First-principles data

When a film of trigonal Te(101̄0) on cubic Y₂O₃(110) is calculated with r2SCAN+rVV10, the W_sep is 0.51 J m⁻², the minimum distance across the interface d_min is 2.11 Å and the interfacial dipole energy is 1.19 eV.

When a film of orthorhombic Ga(001) on trigonal MgBr₂(0001) is calculated with r2SCAN+rVV10 (remark: this method failed a lab check: work of separation), the W_sep is 0.22 J m⁻².

We ran r2SCAN+rVV10 on Fm-3m Co(100) on P41212 Ti5Si4(001) and found that its W_sep is 3.80 J m⁻², its minimum distance across the interface d_min is 2.26 Å and its contact potential difference Φ(Co) − Φ(Ti₅Si₄) is 0.27 eV.

When a film of tetragonal NbIr(101) on hexagonal C(0001) is calculated with r2SCAN+rVV10, the W_sep is 0.82 J m⁻², the minimum distance across the interface d_min is 2.35 Å and the contact potential difference Φ(NbIr) − Φ(C) is 0.13 eV.